First-principles data

DFT-PBE predicts that Rh has an electronic DOS in a window of about ±0.2 eV centered on the Fermi energy of 1.293 states/eV per atom and an average Fermi velocity of 6.134 10⁵ m/s.

DFT-PBE predicts that LaLuY2N3F3 (space group Pm) has an effective mass of electrons of 0.85 m0.